DFT results

gaseous Se(OEt)2⁺, doublet, cation of: diethoxoselenium
functional: ωB97X-D3(BJ)
Hirshfeld charge of the selenium atom: 0.66 e
least positive Hirshfeld charge on one ethoxo ligand: 0.17 e
most positive Hirshfeld charge on one ethoxo ligand: 0.18 e
Hirshfeld spin on Se: 0.64
lowest Hirshfeld spin population on one ethoxo ligand: 0.18
highest Hirshfeld spin population on one ethoxo ligand: 0.19

H-terminated Si(100)-(2×1) (one H per dimer atom), ordered monolayer of the alkyne C12H5F17 (Si-H* + R-C≡CH → Si-CH=CHR*, R = 1H,1H,2H,2H-perfluorodecyl), molecular coverage 3.38 nm⁻², 2 per periodic cell
functional: rev-vdW-DF2
remark: this kind of calculation missed its lab check; such changes were mostly too negative
Φ_coated − Φ_uncoated (step in E_vac at zero band bending): 0.81 eV

ZnInGaO₄ (R3m), substitutional B on the Zn site
functional: r2SCAN with HSE06 band edges
remark: a further charge may be stable; this method missed its lab check
highest stable charge q: 1 e
lower end of the stable charge-state range: 0.00 e

OH-terminated amorphous Al₂O₃ (7.2 OH nm⁻²), butylamine adsorbed, cell footprint 1.11 nm²
functional: transition-state theory on r2SCAN+rVV10
remark: not checked against measurements; one patch of a glass that a learned potential made; the slab has a lower form
Arrhenius activation energy Ea,des for desorption of the intact molecule, T = 250 °C: 1.53 eV
log10 of the desorption prefactor of the molecularly adsorbed species in s⁻¹ at 250 °C: 18.3
log10 of the first-order rate constant for molecular desorption in s⁻¹ at 150 °C: 0.0
log10 of the first-order rate constant for molecular desorption in s⁻¹ at 250 °C: 3.5
log10 of the first-order rate constant for molecular desorption in s⁻¹ at 350 °C: 5.9
log10 of the first-order rate constant for molecular desorption in s⁻¹ at 450 °C: 7.6